Calculated properties

We ran HSE06 hybrid DFT on a (010) slab of Al3B2P4As in #8 (slab thickness = 7.1 Å) and found that its EA is 4.3 eV.
When Sr substituting for Pb in Na2PbI4 in Cmmm (1 in 4) is calculated with DD-PBE0, the calculated maximum bandgap in the neighbourhood of the Fermi energy is 4.348 eV and the calculated gap between the highest occupied and lowest unoccupied levels is 4.348 eV.
When the Mg_Al defect in YAlGeO5 in #55 (1 out of 4) is calculated with optPBE-vdW, the net spin magnetization integrated over the cell is 1.002 Bohr magnetons and the max. atomic spin moment ms is 0.315 Bohr magnetons.
We ran r²SCAN+D3(BJ)-ATM on the V_O⁰ defect in Ba2CuO2F in #166 (calculated in a cell of 42 atoms) and found that its calculated maximum bandgap in the neighbourhood of the Fermi energy is 1.389 eV and its calculated gap between the highest occupied and lowest unoccupied levels is 1.389 eV.
We ran r2SCAN meta-GGA on a (110) slab of BaAg2SiSe2Te2 in #42 (slab thickness = 7.3 Å) and found that its EA is 3.4 eV.
We ran DFT (PBEsol) on Cs3TaO4 in #121 and found that its C13 is 25.01 GPa, its C33 is 37.04 GPa, its C44 is 8.15 GPa, its Poisson's ratio (Hill) is 0.386, its longitudinal wave velocity of the polycrystalline aggregate is 2.771 km/s and its transverse wave speed cT in a polycrystalline solid is 1.195 km/s.
When a (110) slab of YScAgCu in #216 (slab thickness = 7.2 Å) is calculated with DFT (PBEsol), the surface formation energy is 1.2 J m⁻².
When a (110) slab of MgZrCo2 in #225 (slab thickness = 6.5 Å) is calculated with HSE06 hybrid DFT (remark: doubtful: it includes the strain energy of another functional's geometry), the surface formation energy is 2.3 J m⁻².
When TiNbGe2Si2 in #5 is calculated with r2SCAN meta-GGA, the V/N is 15 Å³ per atom.
When the V_Pt⁰ defect (next to 4 Nb and 8 Pt) in NbPt5Pd2 in #139 (calculated in a cell of 32 atoms) is calculated with optB88-vdW, the electronic density of states near the Fermi level (within about 0.4 eV) is 0.785 states/eV per atom.
We ran MACE-MPA-0 (machine-learned potential) on Se substituting for S in AgInGeS4 in I-4 (1 in 20) and found that its energy of substitution is 0.1 eV.
When a (10-10) slab of ScRuIn in #189 (slab thickness = 10.9 Å) is calculated with r2SCAN meta-GGA, the surface formation energy is 1.5 J m⁻².
We ran DFT (PBEsol) on the (100) surface of WRhPtNi in I-4m2 (3.8 Å film) and found that its electronic density of states near the Fermi level (within about 0.2 eV) is 1.166 states/eV per atom.
When a (100) slab of La2Rh2In3 in #12 (slab thickness = 4.7 Å) is calculated with DFT (PBEsol), the vacuum work function is 2.7 eV.
When Ta2NbN3 in #194 is calculated with HSE12, the electronic density of states near the Fermi level (within about 0.4 eV) is 0.179 states/eV per atom.
When a (100) slab of In4AlP4Sb in #119 (slab thickness = 8.4 Å) is calculated with MS0, the calculated smallest valence-to-conduction band gap at the same k-point is 0.986 eV.
We ran r2SCAN meta-GGA on Sn substituting for Si in ZrNi2Si2 in I4/mmm (1 in 10) and found that its electronic density of states near the Fermi level (within about 0.4 eV) is 0.570 states/eV per atom.
When a (010) slab of Mg2CdHgSe4 in #8 (slab thickness = 10.7 Å) is calculated with r2SCAN meta-GGA, the ionization energy is 6.1 eV.
When a (100) slab of Al2PAs in #31 (slab thickness = 5.9 Å) is calculated with MS1, the ionization energy is 5.8 eV.
When the Ga_Cd defect (site 2 of 2) in CdHgZnTe3 in #156 (1 out of 8) is calculated with r2SCAN meta-GGA, the a-axis lattice constant is 4.534 angstrom, the c is 22.27 angstrom, the mean distance between the dopant and its 4 nearest neighbours is 2.754 angstrom and the lattice volume change on a per-atom basis is 0.027 %.
We ran DFT (PBEsol) on a (110) slab of Co5InAl4 in #123 (slab thickness = 4.0 Å) and found that its surface formation energy is 2.2 J m⁻².
We ran GFN1-xTB (tight binding) on In8P5As3 in #8 and found that its VRH shear modulus G is 20.63 GPa, its isotropic Young's modulus in the Voigt–Reuss–Hill (VRH) scheme is 55.67 GPa, its Poisson's ratio (Hill) is 0.349 and its estimated Vickers hardness (empirical correlation) is 3.115 GPa.
We ran GFN1-xTB (tight binding) on the Pt_Nb defect (site 2 of 2) in niobium diselenide in #194 (1 out of 16) (remark: doubtful: it relaxed to a cell whose proportions differ from the given one's by over 8%) and found that its electronic density of states near the Fermi level (within about 0.4 eV) is 0.911 states/eV per atom.
When the Ni_Co defect in Heusler HfCo2Sn in #225 (1 out of 16) is calculated with DFT (PBEsol), the electronic density of states near the Fermi level (within about 0.4 eV) is 0.572 states/eV per atom, the degree of spin polarisation around EF is -11.97 % and the max. atomic spin moment ms is 1.038 Bohr magnetons.